DFT results

DFT (r2SCAN) predicts that Na8P8O24·6H2O (space group No. 2) has a H–O nearest-neighbor distance of 0.96 angstrom, a P–O nearest-neighbor distance of 1.48 angstrom and a Na–O nearest-neighbor distance of 2.30 angstrom.

DFT (r2SCAN) predicts that Li2LaPrO2Te2 (space group No. 99) has a La–O nearest-neighbor distance of 2.40 angstrom, a Pr–O nearest-neighbor distance of 2.40 angstrom and a Li–Te nearest-neighbor distance of 2.74 angstrom.

DFT (r2SCAN) predicts that Sc4AgS2 (space group No. 63) has a Sc–S nearest-neighbor distance of 2.54 angstrom and a Sc–Ag nearest-neighbor distance of 2.81 angstrom.

DFT (r2SCAN) gives VMo7 (space group No. 166) a V–Mo nearest-neighbor distance of 2.69 angstrom.

r2SCAN+rVV10 gives GdRhBr6 (space group No. 5) a Rh–Br nearest-neighbor distance of 2.51 angstrom and a Gd–Br nearest-neighbor distance of 2.81 angstrom.

r2SCAN+rVV10 gives C15H15IN2O4 (space group Cc) a H–O nearest-neighbor distance of 0.98 angstrom, a H–N nearest-neighbor distance of 1.03 angstrom, a C–H nearest-neighbor distance of 1.08 angstrom, a C–O nearest-neighbor distance of 1.25 angstrom, a C–N nearest-neighbor distance of 1.29 angstrom and a C–C nearest-neighbor distance of 1.38 angstrom.

r2SCAN+rVV10 predicts that TlBeGaBr4 (space group No. 11) has a Be–Br nearest-neighbor distance of 2.17 angstrom, a Ga–Br nearest-neighbor distance of 2.97 angstrom and a Tl–Br nearest-neighbor distance of 3.34 angstrom.

DFT (r2SCAN) predicts that LiRaRhF6 (space group P312) has a Rh–F nearest-neighbor distance of 1.99 angstrom, a Li–F nearest-neighbor distance of 2.06 angstrom and a Ra–F nearest-neighbor distance of 2.66 angstrom.

r2SCAN+rVV10 predicts that Rb3Y3SnS8 (space group No. 166) has a Sn–S nearest-neighbor distance of 2.61 angstrom, an Y–S nearest-neighbor distance of 2.73 angstrom and a Rb–S nearest-neighbor distance of 3.30 angstrom.

r2SCAN+U predicts that CrSbPoO6 (space group P-31c) has a Cr–O nearest-neighbor distance of 1.99 angstrom, a Sb–O nearest-neighbor distance of 1.99 angstrom and a Po–O nearest-neighbor distance of 2.26 angstrom.

DFT (r2SCAN) predicts that GdZnSn2 (space group P4/nmm) has a Zn–Sn nearest-neighbor distance of 2.79 angstrom, a Sn–Sn nearest-neighbor distance of 3.08 angstrom and a Gd–Sn nearest-neighbor distance of 3.16 angstrom.

r2SCAN+rVV10 predicts that Sr3Ce2HfP6 (space group C2/m) has a Hf–P nearest-neighbor distance of 2.70 angstrom, a Ce–P nearest-neighbor distance of 2.84 angstrom and a Sr–P nearest-neighbor distance of 3.04 angstrom.

DFT (r2SCAN) predicts that zinc (space group No. 166) has a Zn–Zn nearest-neighbor distance of 2.59 angstrom.

DFT (r2SCAN) gives RhVO4 (space group Pnc2) a V–O nearest-neighbor distance of 1.73 angstrom and a Rh–O nearest-neighbor distance of 1.99 angstrom.

DFT (r2SCAN) gives LaAgAs2 (space group No. 57) an As–As nearest-neighbor distance of 2.51 angstrom, an Ag–As nearest-neighbor distance of 2.77 angstrom and a La–As nearest-neighbor distance of 3.08 angstrom.

r2SCAN+U gives NaCeCu2Cl8 (space group No. 2) a Cu–Cl nearest-neighbor distance of 2.24 angstrom, a Ce–Cl nearest-neighbor distance of 2.59 angstrom and a Na–Cl nearest-neighbor distance of 2.76 angstrom.

r2SCAN+rVV10 gives CsKTiSeS2 (space group No. 12) a Ti–S nearest-neighbor distance of 2.19 angstrom, a Ti–Se nearest-neighbor distance of 2.34 angstrom, a K–S nearest-neighbor distance of 3.19 angstrom and a Cs–S nearest-neighbor distance of 3.51 angstrom.

DFT (r2SCAN) predicts that CoPt5 (space group No. 123) has a Co–Pt nearest-neighbor distance of 2.63 angstrom and a Pt–Pt nearest-neighbor distance of 2.74 angstrom.

r2SCAN+rVV10 gives C24H34O14 (space group P-1) a H–O nearest-neighbor distance of 0.97 angstrom, a C–H nearest-neighbor distance of 1.09 angstrom, a C–O nearest-neighbor distance of 1.22 angstrom and a C–C nearest-neighbor distance of 1.40 angstrom.

DFT (r2SCAN) gives Bi7ScTi6O24 (space group P1) a Ti–O nearest-neighbor distance of 1.72 angstrom, a Sc–O nearest-neighbor distance of 2.11 angstrom and a Bi–O nearest-neighbor distance of 2.20 angstrom.

DFT (r2SCAN) predicts that ZrFeNiAl (space group No. 216) has a Fe–Al nearest-neighbor distance of 2.64 angstrom, a Zr–Fe nearest-neighbor distance of 2.64 angstrom and a Zr–Ni nearest-neighbor distance of 2.64 angstrom.

DFT (r2SCAN) predicts that Eu2Ta2O7Cl2 (space group C2/m) has a Ta–O nearest-neighbor distance of 1.91 angstrom, a Eu–O nearest-neighbor distance of 2.35 angstrom and a Eu–Cl nearest-neighbor distance of 2.84 angstrom.

DFT (r2SCAN) predicts that Ru5Ir3 (space group No. 25) has a Ru–Ru nearest-neighbor distance of 2.64 angstrom, a Ru–Ir nearest-neighbor distance of 2.66 angstrom and an Ir–Ir nearest-neighbor distance of 2.67 angstrom.

r2SCAN+rVV10 gives RbGaHfBr6 (space group No. 163) a Hf–Br nearest-neighbor distance of 2.61 angstrom, a Ga–Br nearest-neighbor distance of 3.05 angstrom and a Rb–Br nearest-neighbor distance of 3.35 angstrom.

DFT (r2SCAN) predicts that Gd3Pt4 (space group No. 148) has a Gd–Pt nearest-neighbor distance of 2.86 angstrom and a Pt–Pt nearest-neighbor distance of 2.86 angstrom.

DFT (r2SCAN) gives Y3Ni7Si2 (space group R-3m) a Ni–Si nearest-neighbor distance of 2.30 angstrom, a Ni–Ni nearest-neighbor distance of 2.52 angstrom, an Y–Ni nearest-neighbor distance of 2.95 angstrom and an Y–Si nearest-neighbor distance of 2.95 angstrom.

DFT (r2SCAN) gives Sr2PdAg2 (space group C2/m) a Pd–Ag nearest-neighbor distance of 2.73 angstrom, a Sr–Ag nearest-neighbor distance of 3.19 angstrom and a Sr–Pd nearest-neighbor distance of 3.21 angstrom.

r2SCAN+rVV10 gives Cs2PbMgI6 (space group No. 225) a Mg–I nearest-neighbor distance of 2.89 angstrom, a Pb–I nearest-neighbor distance of 3.14 angstrom and a Cs–I nearest-neighbor distance of 4.27 angstrom.

DFT (r2SCAN) predicts that Cs5Ac2F12 (space group No. 12) has an Ac–F nearest-neighbor distance of 2.44 angstrom, a F–F nearest-neighbor distance of 2.55 angstrom and a Cs–F nearest-neighbor distance of 2.88 angstrom.

r2SCAN+rVV10 gives Tl3CeSm2S6 (space group No. 12) a Sm–S nearest-neighbor distance of 2.81 angstrom, a Ce–S nearest-neighbor distance of 2.85 angstrom and a Tl–S nearest-neighbor distance of 3.21 angstrom.

DFT (r2SCAN) gives CmCO (space group No. 12) a C–C nearest-neighbor distance of 1.25 angstrom and a closest curium–oxygen separation of 2.32 angstrom.

r2SCAN+rVV10 predicts that C6H12O12·2H2O (space group No. 2) has a H–O nearest-neighbor distance of 0.97 angstrom and a C–O nearest-neighbor distance of 1.39 angstrom.